With HSE06, we obtain for Mg6Hf2ZrIn3 (space group C2/m) a volume of 21.2 Å³ per atom. With OFR2, we obtain for CuInSb (space group #129) a formation energy of 0.04 eV per atom. With HSE06, we obtain for cadmium cyanamide (space group #12) a computed band gap of 3.56 eV. With r²SCAN+rVV10, we obtain for tin monoxide (space group #31) (remark: doubtful) a lattice constant c of 3.996 Å. Calculations on Cs3SeO4F (space group P-43m) with PBEsol+D4 yield a static dielectric constant of 7.1. Calculations on ordered In0.75Al0.25P0.75As0.25 (space group #38) (-2.4% (010) biaxial strain) with CHGNet 0.3.0 (machine-learned potential) yield an energy relative to the unstrained cell of 3.467 meV/atom and a mean in-plane stress, positive in tension of -0.993 GPa. Calculations on Y4ZrNbZn6 (space group #12) with SevenNet-l3i5 (machine-learned potential) yield a formation energy of -0.26 eV per atom. With HSE06, we obtain for YCuZn4 (space group #160) a density of states within about 0.2 eV of the Fermi level of 0.469 states/eV per atom. Calculations on zirconium trisulfide (space group #11) (+3% strain applied along the [010] axis) with HSE06+D3(BJ) yield a lowest optical phonon at the zone centre (negative if imaginary) of 85.37 cm⁻¹. With rev-vdW-DF2, we obtain for InGeSbS (space group #156) an elastic constant C33 of 25.74 GPa, an elastic constant C44 of 15.39 GPa and a Poisson's ratio (Hill average) of 0.247. With rVV10, we obtain for Al2SnSi3O11 (space group #1) (remark: without LO-TO splitting) a highest zone-center phonon of 1056 cm⁻¹. Calculations on TaAlC2 (space group #123) with r²SCAN-L yield a density of states within about 0.2 eV of the Fermi level of 0.210 states/eV per atom and a mean Fermi velocity of 5.076 10⁵ m/s.